Computed values

Task: estimate the PET-OMat-S (machine-learned potential) result for rhombohedral Hf₃Sn₃N₈ (space group R3, no. 146).
Answer: lowest Γ-point phonon frequency excluding acoustic modes (imaginary reported as negative) 70.47 cm^-1

Experimentally, unstrained CrCl3 (phase not stated) has a band gap of 3.0 eV (bulk).
Q: What does HSE06 give for rhombohedral chromic chloride (space group R-3, no. 148) (cell parameters taken from CrBr₃)?
A: The theoretical electronic band gap is 3.61 eV.

Q: What does PBE+D3(BJ) give for orthorhombic MgSn₃ (space group Cmmm, no. 65)?
A: The theoretical electronic band gap is 0.00 eV.

Task: estimate the PET-OMat-S (machine-learned potential) result for CdSnPSb (space group R3m).
Answer: volume 31.3 A^3/atom

Task: estimate the r²SCAN result for tetragonal ordered Sc₀.₇₅In₀.₂₅N (space group I4/mmm, no. 139).
Answer: volume 11.7 A^3/atom

Q: What does PBE give for tetragonal ordered SnS₀.₂Te₀.₈ (space group I4/mmm, no. 139) (uniaxial [001] strain of -0.75%)?
A: The cell parameter a is 4.468 Å, the c-axis length is 31.26 Å, the calculated density is 6.045 g/cm³, the average nearest-neighbor distance ⟨d_NN⟩ is 3.051 Å, the shortest Te–neighbor distance in the first coordination shell is 3.116 Å and the distance from tellurium to the furthest atom in its first coordination sphere is 3.310 Å.

Q: What does SevenNet-l3i5 (machine-learned potential) give for CuInSnO4 (space group Pmc21) (remark: without LO-TO splitting)?
A: The highest phonon wavenumber at q = 0 (without LO–TO splitting) is 604 cm^-1.

Task: estimate the PBE result for rhombohedral ScInGa₂O₆ (space group R3, no. 146) (-0.75% isotropic strain within the (0001) plane) (remark: doubtful).
Answer: directionally averaged hole effective mass (harmonic mean) 1.937 m_e

Q: What does PBE give for trigonal Cu₂ScAlO₄ (space group P-3m1, no. 164) (remark: without LO-TO splitting)?
A: The highest phonon wavenumber at q = 0 (without LO–TO splitting) is 732 cm^-1.

Q: What does rev-vdW-DF2 give for trigonal Sn₂GeSe₆ (space group P-31m, no. 162)?
A: The ΔH_f is -0.25 eV per atom.

Task: estimate the LDA result for BaSrZr2O6 (space group Pmm2) (remark: doubtful).
Answer: directionally averaged hole effective mass (harmonic mean) 1.281 m_e

Task: estimate the PBEsol+SOC result for tetragonal potassium scandium tetrafluoride (space group I-4m2, no. 119).
Answer: m_e* 2.12 m_e